Computed values

scandium adatom on free-standing monolayer hexagonal BN was studied in HSE06 (remark: the electrons may not be bound; such values missed their lab check), where its (0/−) thermodynamic transition level above the valence band edge equals 5.49 eV and its vacuum-referenced (0/-1) charge transition level equals -1.08 eV.
Within r2SCAN with HSE06 band edges, a N-for-O substitution (NO) in wurtzite BeO (remark: the host's gap may be too narrow; this method missed its lab check) is found to have a (2+/+) thermodynamic transition level above the valence band edge of 0.86 eV, a (2+/+) thermodynamic transition level below the conduction band edge of 8.70 eV, a (+/0) thermodynamic transition level above the valence band edge of 1.43 eV, a (+/0) thermodynamic transition level below the conduction band edge of 8.13 eV, a (0/−) thermodynamic transition level above the valence band edge of 2.84 eV and a (0/−) thermodynamic transition level below the conduction band edge of 6.72 eV.
A Ru-for-Si substitution (RuSi) in 3C-SiC was studied in HSE06 (remark: less sure for a partly filled d or f shell), where its (+/0) thermodynamic transition level above the valence band edge equals 0.81 eV and its (+/0) thermodynamic transition level below the conduction band edge equals 1.42 eV.
Antisite As on the Ga sublattice (AsGa) in zincblende GaAs (most stable geometry for each charge state) was studied in DD-r2SCAN, where its (+/0) thermodynamic transition level above the valence band edge equals 0.80 eV, its ∂(ε(+1/0) − E_VBM)/∂P equals 17 meV/GPa and its pressure coefficient of the energy separation from the (+1/0) level up to the CBM equals 97 meV/GPa.
A Si-for-O substitution (SiO) in trigonal YOF was studied in G₀W₀@r2SCAN + r2SCAN relaxation energies (remark: the host's gap may be too narrow; not converged with the cell's size; not checked against measurements), where its (2+/+) thermodynamic transition level above the valence band edge equals 4.77 eV.
Interstitial Ru (Ru(i)) in α-GeSe was studied in G₀W₀@r2SCAN + r2SCAN+rVV10 relaxation energies (remark: a lower state may be missing; less sure for a partly filled d or f shell; a charge may not be stable; not converged with the cell's size; not checked against measurements), where its (0/−) thermodynamic transition level above the valence band edge equals 0.92 eV and its (−/2−) thermodynamic transition level above the valence band edge equals 0.99 eV.
Within r2SCAN+rVV10 with HSE06 band edges, interstitial P (P(i)) in trigonal Te (remark: an unsure finite-size correction; a lower state may be missing; spin-orbit coupling matters here, and is left out; a charge may not be stable; this method missed its lab check) is found to have a (3+/+) thermodynamic transition level above the valence band edge of 0.10 eV, a (3+/+) thermodynamic transition level below the conduction band edge of 0.51 eV, a (+/0) thermodynamic transition level above the valence band edge of 0.35 eV, a (+/0) thermodynamic transition level below the conduction band edge of 0.26 eV, a (0/−) thermodynamic transition level above the valence band edge of 0.40 eV and a (0/−) thermodynamic transition level below the conduction band edge of 0.21 eV.
Interstitial Cr (Cr(i)) in alpha-AlF3 was studied in DD-RSH-CAM (remark: a lower state may be missing; less sure for a partly filled d or f shell; the host's gap may be too wide; this method missed its lab check), where its (2+/+) thermodynamic transition level above the valence band edge equals 9.15 eV, its (2+/+) thermodynamic transition level below the conduction band edge equals 6.37 eV, its (2−/3−) thermodynamic transition level above the valence band edge equals 14.96 eV and its (2−/3−) thermodynamic transition level below the conduction band edge equals 0.56 eV.
A Sc-for-Si substitution (ScSi) in quartz (SiO2) (P3_221) (net magnetization 2 μB (q = +1), 1 μB (q = 0), metastable geometry for q = +1) was studied in HISS (remark: the same atoms are lower as another defect; this method missed its lab check), where its (+/0) thermodynamic transition level above the valence band edge equals 0.95 eV and its (+/0) thermodynamic transition level below the conduction band edge equals 8.03 eV.
Interstitial Mn in alpha-Al2O3 (R-3c) was studied in r2SCAN with HSE06 band edges (remark: a lower state may be missing; less sure for a partly filled d or f shell; the host's gap may be too narrow), where its (2+/+) thermodynamic transition level above the valence band edge equals 4.80 eV and its (2+/+) thermodynamic transition level below the conduction band edge equals 3.30 eV.
Within HSE06, a Ga vacancy (VGa) in InGaZnO4 (P2/m) (no cation disorder, net spin moment per supercell 1 μB in charge state -2 and 0 μB in charge state -3) (remark: one charge is never the lowest (negative U); the same atoms are lower as another defect) is found to have a (2−/3−) thermodynamic transition level above the valence band edge of 1.63 eV and a (2−/3−) thermodynamic transition level below the conduction band edge of 1.39 eV.
Within dielectric-dependent range-separated hybrid r2SCAN, substitutional defect Rh_W in an unsupported 2H-WS2 sheet one monolayer thick (remark: such values missed their lab check) is found to have a (2+/+) thermodynamic transition level above the valence band edge of -0.14 eV, a (2+/+) thermodynamic transition level below the conduction band edge of 3.07 eV, a vacuum-referenced (+2/+1) charge transition level of -6.57 eV, a (+/0) thermodynamic transition level above the valence band edge of 0.89 eV, a (+/0) thermodynamic transition level below the conduction band edge of 2.04 eV and a vacuum-referenced (+1/0) charge transition level of -5.54 eV.
A S-for-O substitution (SO) in monoclinic HfO2 (P2_1/c) (O sublattice position coordinated by 3 Hf atoms, mean separation 2.08 Å, total spin magnetization 0 μB (charge state +4), 1 μB (charge state +3), metastable state of the +3 defect) was studied in r²SCAN (remark: it has rearranged away from the named sites; the same atoms are lower as another defect; one charge is never the lowest (negative U); this method missed its lab check), where its (4+/3+) thermodynamic transition level above the valence band edge equals 1.10 eV and its (4+/3+) thermodynamic transition level below the conduction band edge equals 3.49 eV.
Os on Si's site in beta-Si3N4 (P63/m) (net spin 1 μB at charge -1 and 0 μB at charge -2, in a metastable form at charge -1) was studied in DD-r2SCAN (remark: one charge is never the lowest (negative U); the spin is unsure), where its (−/2−) thermodynamic transition level above the valence band edge equals 2.52 eV and its (−/2−) thermodynamic transition level below the conduction band edge equals 4.43 eV.
Interstitial Ni (Ni(i)) in polar orthorhombic ZrO2 was studied in DD-RSH-CAM (remark: a lower state may be missing; less sure for a partly filled d or f shell; a charge may not be stable; this method missed its lab check), where its (4+/3+) thermodynamic transition level above the valence band edge equals 0.52 eV, its (4+/3+) thermodynamic transition level below the conduction band edge equals 5.95 eV, its (3+/2+) thermodynamic transition level above the valence band edge equals 0.68 eV and its (3+/2+) thermodynamic transition level below the conduction band edge equals 5.78 eV.
Within r2SCAN with HSE06 band edges, interstitial F (F(i)) in HfZrO4 (P2_1) (alloy with an ordered atomic arrangement) (remark: a lower state may be missing; the guest may have taken a host atom's site; the carriers may be the host's own; a charge may not be stable; the host's gap may be too narrow; the carriers probably lie mostly on the host's atoms) is found to have a (2+/+) thermodynamic transition level above the valence band edge of 0.60 eV and a (2+/+) thermodynamic transition level below the conduction band edge of 5.11 eV.
Within r²SCAN, the F–B complex (F(i)–B(Ga)) in wurtzite GaN (most stable geometry for each charge state) (remark: not checked against measurements) is found to have a (0/−) thermodynamic transition level above the valence band edge of 1.42 eV, a ∂(ε(0/-1) − E_VBM)/∂P of 9 meV/GPa and a pressure coefficient of the energy separation from the (0/-1) level up to the CBM of 27 meV/GPa.
Within HSE06, a Nb-for-Ti substitution (NbTi) in rutile TiO2 (P4_2/mnm) (remark: less sure for a partly filled d or f shell; the host's gap is unsure; this method missed its lab check) is found to have a (+/0) thermodynamic transition level above the valence band edge of 3.15 eV and a (+/0) thermodynamic transition level below the conduction band edge of 0.26 eV. In the lab, TiO2 (phase not stated) shows a defect level below the conduction band of 0.2 eV (for Nb, donor, impurity ionisation energy) and a defect level below the conduction band of 0.05 eV (for Nb, donor, approximate ionization energy).
A substitutional Rh atom (RhC) in diamond (C) (most stable geometry for each charge state) was studied in HSE06, where its (+/0) thermodynamic transition level above the valence band edge equals 2.88 eV, its ∂(ε(+1/0) − E_VBM)/∂P equals 3 meV/GPa and its pressure coefficient of the energy separation from the (+1/0) level up to the CBM equals 2 meV/GPa.
Within G₀W₀@r2SCAN + r2SCAN relaxation energies, interstitial Ta (Ta(i)) in wurtzite AlN (remark: a lower state may be missing; the guest may have taken a host atom's site; spin-orbit coupling matters here, and is left out; less sure for a partly filled d or f shell; an unsure finite-size correction; the host's gap may be too narrow; not converged with the cell's size; not checked against measurements) is found to have a (5+/4+) thermodynamic transition level above the valence band edge of 1.65 eV.
A Mo-for-In substitution (MoIn) in bixbyite In2O3 (In sublattice position coordinated by 6 O atoms, mean separation 2.19 Å, total spin magnetization 1 μB (charge state +2), 2 μB (charge state +1), metastable state of the +2 defect) was studied in HISS (remark: this method missed its lab check), where its (2+/+) thermodynamic transition level above the valence band edge equals 2.39 eV and its (2+/+) thermodynamic transition level below the conduction band edge equals 1.15 eV.
A Be-for-Al substitution (BeAl) in CuAu-ordered GaAlAs2 (alloy with an ordered atomic arrangement) was studied in r2SCAN with HSE06 band edges + a hydrogenic model with r2SCAN's band mass (remark: this method missed its lab check), where its (0/−) thermodynamic transition level above the valence band edge equals 0.04 eV and its (0/−) thermodynamic transition level below the conduction band edge equals 1.81 eV.
Within DD-RSH-CAM, C on Al's site in ScAl7N8 (Cm) (an ordered alloy, on the 2a site with 4 N neighbours at a mean 1.91 Å) (remark: this method missed its lab check) is found to have a (+/−) thermodynamic transition level above the valence band edge of 3.88 eV and a (+/−) thermodynamic transition level below the conduction band edge of 2.13 eV.
Within rev-vdW-DF2, gold adatom on a single layer of SnO in vacuum, with no substrate (remark: such values missed their lab check) is found to have a (0/−) thermodynamic transition level above the valence band edge of 1.40 eV, a (0/−) thermodynamic transition level below the conduction band edge of 1.65 eV and a vacuum-referenced (0/-1) charge transition level of -4.19 eV.
Sn on Se's site in cristobalite-like GeSe2 (I-42d) was studied in DD-RSH-CAM, where its (2+/0) thermodynamic transition level above the valence band edge equals 0.88 eV, its (2+/0) thermodynamic transition level below the conduction band edge equals 1.99 eV, its (0/2−) thermodynamic transition level above the valence band edge equals 2.10 eV and its (0/2−) thermodynamic transition level below the conduction band edge equals 0.77 eV.
Within HSE06, interstitial N (N(i)) in ferroelectric LiNbO3 (R3c) (remark: a lower state may be missing; the host's gap is unsure; this method missed its lab check) is found to have a (2+/0) thermodynamic transition level above the valence band edge of 2.69 eV, a (2+/0) thermodynamic transition level below the conduction band edge of 2.54 eV, a (0/−) thermodynamic transition level above the valence band edge of 3.34 eV, a (0/−) thermodynamic transition level below the conduction band edge of 1.89 eV, a (−/3−) thermodynamic transition level above the valence band edge of 4.34 eV and a (−/3−) thermodynamic transition level below the conduction band edge of 0.89 eV.
Within HSE06 + a hydrogenic model with r2SCAN's band mass, a H-for-S substitution (HS) in wurtzite CdS (P6_3mc) (remark: this method missed its lab check) is found to have a (+/0) thermodynamic transition level above the valence band edge of 2.20 eV and a (+/0) thermodynamic transition level below the conduction band edge of 0.03 eV.
C on As's site in free-standing monolayer arsenene (buckled honeycomb) was studied in dielectric-dependent range-separated hybrid r2SCAN (remark: such values missed their lab check), where its (+/0) thermodynamic transition level above the valence band edge equals 0.48 eV, its (+/0) thermodynamic transition level below the conduction band edge equals 2.60 eV, its vacuum-referenced (+1/0) charge transition level equals -5.81 eV, its (0/−) thermodynamic transition level above the valence band edge equals 2.40 eV, its (0/−) thermodynamic transition level below the conduction band edge equals 0.68 eV and its vacuum-referenced (0/-1) charge transition level equals -3.89 eV.
Within r2SCAN with HSE06 band edges, interstitial Mo (Mo(i)) in Ta3N5 (Cmcm) (remark: a lower state may be missing; less sure for a partly filled d or f shell; an unsure finite-size correction) is found to have a (4+/2+) thermodynamic transition level above the valence band edge of 1.44 eV and a (4+/2+) thermodynamic transition level below the conduction band edge of 0.83 eV.
an extra Ru atom in amorphous Zn2SiO4 (mean over cells' lowest sites) was studied in DD-PBE0 on r2SCAN geometries (remark: not checked against measurements; a learned potential made the glass; charge or spin leaves the guest in some cells; an electronic state is unsure), where its (0/−) thermodynamic transition level above the valence band edge equals 5.24 eV.
a neighbouring pair of Se vacancies in one Se sublayer of free-standing monolayer 1T-HfSe2 was studied in HSE06 (remark: a shallow level, mostly set by the cell's size; depends on the cell's size; an unsure charge correction; such values missed their lab check), where its (2+/+) thermodynamic transition level above the valence band edge equals 0.85 eV, its (2+/+) thermodynamic transition level below the conduction band edge equals 0.51 eV and its vacuum-referenced (+2/+1) charge transition level equals -5.29 eV.
Within DD-RSH-CAM + a hydrogenic model with r2SCAN's band mass, interstitial P (P(i)) in zincblende InAs (remark: a lower state may be missing; spin-orbit coupling matters here, and is left out; this method missed its lab check) is found to have a (+/0) thermodynamic transition level above the valence band edge of 0.53 eV and a (+/0) thermodynamic transition level below the conduction band edge of 0.00 eV.